Calculations on Ge<sub>5</sub>C in P3m1 with hybrid DFT (HSE06) (remark: without LO-TO splitting) yield a top zone-centre optical mode of 650 1/cm.
With MACE-MPA-0 (machine-learned potential), we obtain for the cobalt platinum boride CoPtB<sub>2</sub> in Amm2 (on the lattice of CoNiB2) (remark: without LO-TO splitting) a top zone-centre optical mode of 814 1/cm.
With DFT (r2SCAN), we obtain for ordered Cd<sub>0.125</sub>Zn<sub>0.875</sub>S<sub>0.625</sub>Se<sub>0.375</sub> in P3m1 (remark: without LO-TO splitting) a top zone-centre optical mode of 336 1/cm.
Calculations on MgCsRbBrCl<sub>3</sub> in I4mm (+2% biaxial strain in the (001) plane) with DFT (r2SCAN) (remark: without LO-TO splitting) yield a top zone-centre optical mode of 273 1/cm.
Calculations on ordered CsPbICl<sub>1.5</sub>Br<sub>0.5</sub> in Amm2 (+1.8% shear strain between [100] and [001]) with CAM-B3LYP (remark: without LO-TO splitting) yield a top zone-centre optical mode of 213 1/cm.
Calculations on TaCu<sub>3</sub>S<sub>3</sub>Te in R3m (+2.25% shear strain between [0001] and [1-100]) with DFT-PBEsol (remark: without LO-TO splitting) yield a top zone-centre optical mode of 411 1/cm.
Calculations on the calcium zinc silicide CaZnSi<sub>3</sub> in I4mm with hybrid DFT (HSE06) (remark: without LO-TO splitting) yield a top zone-centre optical mode of 385 1/cm.
Calculations on the yttrium scandium indium nitride YSc<sub>2</sub>InN<sub>4</sub> in I4/mmm with PET-MAD-S 1.6 (machine-learned potential) (remark: without LO-TO splitting) yield a top zone-centre optical mode of 530 1/cm.
Calculations on FeIr<sub>7</sub> intermetallic in Fm-3m (at 15 GPa) with SevenNet-l3i5 (machine-learned potential) (remark: not the ground state; without LO-TO splitting) yield a top zone-centre optical mode of 211 1/cm.
With DFT (r2SCAN), we obtain for Cs<sub>2</sub>POF<sub>5</sub> in I4mm (remark: without LO-TO splitting) a top zone-centre optical mode of 1055 1/cm.
Calculations on Nb<sub>2</sub>V<sub>3</sub>Al intermetallic in R-3m (+2.4% biaxial strain in the (11-20) plane, other dimensions held) with PET-OMAD-S (machine-learned potential) (remark: without LO-TO splitting) yield a top zone-centre optical mode of 400 1/cm.
Calculations on the gallium aluminum nitride GaAl<sub>2</sub>N<sub>3</sub> in I4/mmm (at 5 GPa) with PET-MAD-S 1.6 (machine-learned potential) (remark: without LO-TO splitting) yield a top zone-centre optical mode of 730 1/cm.